HSE06 on r2SCAN geometries predicts that an In atom (neighbours O at 2.10, 2.11, 2.17, 2.22, 2.24 and 2.39 Å; nearest metal Ga at 2.88 Å; 4.55 Å from the defect) at an O vacancy (charge +1; the missing O was bonded to 1 In and 2 Ga; nearest metals Ga at 2.1 Å, In at 2.1 Å, Ga at 2.6 Å, Ga at 2.9 Å and Ga at 3.4 Å) in amorphous In-Ga oxide (In:Ga = 1:5) (remark: not checked against measurements; a learned potential made the glass; it may ionize in a larger cell; this method's Ga and In couplings were 30 to 70% too small in two measured radicals; the isotropic part lacks core polarization; this form is never the stable one in HSE06) has an isotropic hyperfine constant A_iso of ¹¹⁵In of 172 MHz, a principal value of A(¹¹⁵In) with the smallest magnitude of 172 MHz, a second-strongest principal hyperfine coupling to the indium-115 nucleus of 172 MHz and a principal ¹¹⁵In hyperfine coupling constant of greatest magnitude of 174 MHz.
r²SCAN gives an In atom (neighbours O at 2.09, 2.09, 2.12, 2.21 and 2.30 Å; nearest metal Ga at 3.11 Å; 4.92 Å from the defect) at an O vacancy (charge +1; the missing O was bonded to 3 Ga and 1 Zn; nearest metals Ga at 1.7 Å, Ga at 2.0 Å, Ga at 2.4 Å, Zn at 2.6 Å and Ga at 3.6 Å) in amorphous In-Ga-Zn oxide (In:Ga:Zn = 1:4:1) (remark: not checked against measurements; a learned potential made the glass; this method's Ga and In couplings were 30 to 70% too small in two measured radicals; the isotropic part lacks core polarization; this form is never the stable one in HSE06) an isotropic hyperfine constant A_iso of ¹¹⁵In of 143 MHz, a principal value of A(¹¹⁵In) with the smallest magnitude of 141 MHz, a second-strongest principal hyperfine coupling to the indium-115 nucleus of 141 MHz and a principal ¹¹⁵In hyperfine coupling constant of greatest magnitude of 148 MHz.
HSE06 on r2SCAN geometries gives an In atom (neighbours O at 2.11, 2.11 and 2.14 Å; nearest metal In at 3.16 Å; 1.76 Å from the defect) with the most spin in its sphere at an O vacancy (charge +1; the missing O was bonded to 1 In, 1 Ga and 2 Zn; nearest metals In at 1.8 Å, Zn at 2.2 Å, Zn at 2.6 Å, Ga at 3.0 Å and Ga at 3.6 Å) in amorphous In-Ga-Zn oxide (In:Ga:Zn = 3:1:2) (remark: not checked against measurements; a learned potential made the glass; this method's Ga and In couplings were 30 to 70% too small in two measured radicals; the isotropic part lacks core polarization; this form is never the stable one in HSE06) an isotropic hyperfine constant A_iso of ¹¹⁵In of 5032 MHz, a principal value of A(¹¹⁵In) with the smallest magnitude of 4938 MHz, a second-strongest principal hyperfine coupling to the indium-115 nucleus of 4938 MHz and a principal ¹¹⁵In hyperfine coupling constant of greatest magnitude of 5218 MHz.
r²SCAN predicts that an In atom (neighbours O at 2.15, 2.15, 2.19, 2.19, 2.23 and 2.24 Å; nearest metal Ga at 2.96 Å; 4.83 Å from the defect) at an O vacancy (charge +1; the missing O was bonded to 1 In, 1 Ga and 1 Zn; nearest metals Ga at 1.7 Å, Zn at 2.1 Å, In at 2.2 Å, Zn at 2.8 Å and Zn at 3.0 Å) in amorphous InGaZnO4 (remark: not checked against measurements; a learned potential made the glass; this method's Ga and In couplings were 30 to 70% too small in two measured radicals; the isotropic part lacks core polarization; this form is never the stable one in HSE06) has an isotropic hyperfine constant A_iso of ¹¹⁵In of 38.6 MHz, a principal value of A(¹¹⁵In) with the smallest magnitude of 37.2 MHz, a second-strongest principal hyperfine coupling to the indium-115 nucleus of 37.4 MHz and a principal ¹¹⁵In hyperfine coupling constant of greatest magnitude of 41.1 MHz.